We ran r2SCAN meta-GGA on YRhAl2 in Cmcm and found that its mean atoms-in-molecules (AIM) charge on Y is 1.65 e, its mean atoms-in-molecules (AIM) charge on Rh is -3.63 e and its mean atoms-in-molecules (AIM) charge on Al is 0.99 e.
We ran r2SCAN+rVV10 on AgReO2F4 in P-42_1m and found that its electron DOS mass mde is 18 m0, its effective density of states in the conduction band at room temperature is 2e+21 cm⁻³, its ΔE to next CB is 0.00 eV, its effective mass of holes is 7.8 m0, its m*_DOS,h is 17 m0 and its VB effective density of states at room temperature is 1.7e+21 cm⁻³.
We ran HSE06 hybrid DFT on Rb3Pb2Br2Cl5 in I4/mmm and found that its calculated minimum direct band gap is 3.05 eV, its calculated band gap in the presence of spin-orbit coupling is 2.02 eV and its calculated SOC-corrected minimum direct gap is 2.02 eV.
We ran r2SCAN+rVV10 on C10H18F6N4Si in P2_1/c and found that its formation enthalpy is -0.7 eV atom⁻¹.
We ran r2SCAN+rVV10 on C20H18N2O8 in P-1 and found that its electron DOS mass mde is 3.9 m0, its effective density of states in the conduction band at room temperature is 1.9e+20 cm⁻³, its ΔE to next CB is 0.62 eV, its effective mass of holes is 15 m0, its m*_DOS,h is 14 m0 and its VB effective density of states at room temperature is 1.3e+21 cm⁻³.
When LaPdPt2Ga2 in P-3m1 is calculated with r2SCAN meta-GGA, the D(EF) with spin-orbit interaction is 0.33 per eV per atom.
We ran r2SCAN meta-GGA on Ba2ZnGa3Al4 in P-4m2 and found that its volume-normalized absorption cross section of a small nanosphere in water (400–700 nm) is 10 μm²/μm³ and its volume-normalized absorption cross section of a small nanosphere in water (700–1350 nm) is 5.5 μm²/μm³.
We ran r2SCAN meta-GGA on TaMnSi2 in Immm and found that its electronic density of states at the Fermi level N(EF) is 0.36 per eV per atom.
We ran r2SCAN meta-GGA on PdPt3Ga in Cmcm and found that its cell volume per atom is 15 Å³/atom.
When C13H16N2O2 in Cc is calculated with r2SCAN+rVV10, the number of 2p electrons per carbon atom in filled states is 2.8, the mean energy of the filled carbon 2p states measured from the valence band edge is -4.73 eV, the number of 1s electrons per hydrogen atom in filled states is 0.7, the mean energy of the filled hydrogen 1s states measured from the valence band edge is -5.35 eV, the number of 2p electrons per oxygen atom in filled states is 4.7 and the mean energy of the filled oxygen 2p states measured from the valence band edge is -3.90 eV.
When Ti3WC4 in I4/mmm is calculated with r2SCAN meta-GGA, the D(EF) with spin-orbit interaction is 0.27 per eV per atom and the cohesive energy including spin-orbit coupling is 7.28 eV atom⁻¹.
When C2HO2Cl3 in P2_1/c is calculated with r2SCAN+rVV10, the principal EFG component Vzz at the H site is 2.33 ×10²¹ V/m², the (Vxx − Vyy)/Vzz at the H site is 0.15, the H quadrupolar coupling constant CQ (absolute value) is 0.161 MHz and the highest NQR transition frequency for H is 0.127 MHz.
When SrCa2GeO in P4/mmm is calculated with r2SCAN meta-GGA, the number of 4s electrons per germanium atom in filled states is 1.7, the centroid of the occupied Ge 4s PDOS (EF = 0) is -7.85 eV, the number of 4p electrons per germanium atom in filled states is 4.4, the centroid of the occupied Ge 4p PDOS (EF = 0) is -1.65 eV, the number of 2p electrons per oxygen atom in filled states is 5.4 and the centroid of the occupied O 2p PDOS (EF = 0) is -5.17 eV.
We ran r2SCAN meta-GGA on PtGeAs in P2_1/c and found that its B is 136 GPa.
We ran r2SCAN shifted to the HSE06 gap with spin–orbit coupling on Bi2CdHfO6 in R3 and found that its direct optical absorption onset E_onset at 1 μm⁻¹ is 3.77 eV, its calculated offset of the absorption onset above the band gap is 0.11 eV, its direct optical absorption onset E_onset at 10 μm⁻¹ is 3.84 eV, its direct optical absorption coefficient α at λ = 589 nm is 0.00 per μm and its ideal PCE at 0.5 μm absorber thickness (direct transitions only) is 0.3 %.
When MgRh2Zn3 in P2_1/m is calculated with r2SCAN meta-GGA, the worst-axis ρ0λ is 22.0 ×10⁻¹⁶ Ω m².
We ran r2SCAN+U on Na2CeVF8 in P2/m and found that its on-site magnetic moment m_Ce is 0.94 μ_B and its on-site magnetic moment m_V is 1.52 μ_B.
When Y2ZrZn in P4/mmm is calculated with r2SCAN meta-GGA, the bandwidth of hyperbolic dispersion is 0.00 eV and the ⟨ε2^inter⟩ (800–2500 nm) is 44.
When Ba5Ag4Zn in P4/mmm is calculated with r2SCAN meta-GGA, the reflectance at 450 nm is 53 %, the reflectance at 550 nm is 35 %, the reflectance at 633 nm is 26 % and the reflectance at 650 nm is 29 %.
When Fr2ZnS2 in Ibam is calculated with r2SCAN+rVV10, the electron band mass is 0.24 m0.
We ran r2SCAN+rVV10 on TaMo2Te6 in C2/m and found that its magnetization M is 0.0 Bohr magnetons per atom.
We ran HSE06 hybrid DFT on K3PbMg2Cl9 in P-3m1 and found that its calculated minimum direct band gap is 5.37 eV, its calculated band gap in the presence of spin-orbit coupling is 4.37 eV and its calculated SOC-corrected minimum direct gap is 4.65 eV.
We ran r2SCAN meta-GGA on ZnBeS2 in P3m1 and found that its Be–S nearest-neighbor distance is 2.10 angstrom and its Zn–S nearest-neighbor distance is 2.28 angstrom.
We ran r2SCAN meta-GGA on Ca3La2Pt4 in P21/c and found that its average atomic basin volume of calcium from Bader analysis is 13.7 Å^3, its average atomic basin volume of lanthanum from Bader analysis is 23.1 Å^3 and its average atomic basin volume of platinum from Bader analysis is 33.5 Å^3.
When C14H16MgN2O12 in P-1 is calculated with r2SCAN+rVV10, the hole effective mass at 17 degrees from the direction perpendicular to the bc plane is 4.1 m0 and the hole effective mass at 13 degrees from the crystallographic c direction is 11 m0.
We ran HSE06 hybrid DFT on K2TmSbTe4 in P2/m (remark: 4f levels left out) and found that its calculated E_gap is 1.8 eV.
When Cu2O3 in Fdd2 is calculated with r2SCAN meta-GGA, the electron band mass is 1.30 m0.
We ran r2SCAN meta-GGA on SrPt3As in P4mm and found that its optical dielectric constant (real part, 633 nm) is -6.3 and its imaginary permittivity ε″ at 633 nm is 19.
We ran r2SCAN+rVV10 on NiTe2Se2 in C2/m and found that its D(EF) with spin-orbit interaction is 0.43 per eV per atom.
We ran r2SCAN meta-GGA on Mg3Co2Ga3 in Pnma and found that its number of 3d electrons per cobalt atom in filled states is 8.1, its centroid of the occupied Co 3d PDOS (EF = 0) is -1.75 eV, its number of 4s electrons per gallium atom in filled states is 1.4, its centroid of the occupied Ga 4s PDOS (EF = 0) is -6.66 eV, its number of 4p electrons per gallium atom in filled states is 2.9 and its centroid of the occupied Ga 4p PDOS (EF = 0) is -2.99 eV.
We ran r2SCAN meta-GGA on LaYNi2Si4 in Amm2 and found that its number of 3d electrons per nickel atom in filled states is 8.9, its centroid of the occupied Ni 3d PDOS (EF = 0) is -2.51 eV, its number of 3p electrons per silicon atom in filled states is 2.9 and its centroid of the occupied Si 3p PDOS (EF = 0) is -3.55 eV.
We ran HSE06 hybrid DFT on C11H11ClN2O4 in P21 and found that its calculated minimum direct band gap is 5.00 eV and its calculated band gap in the presence of spin-orbit coupling is 4.94 eV.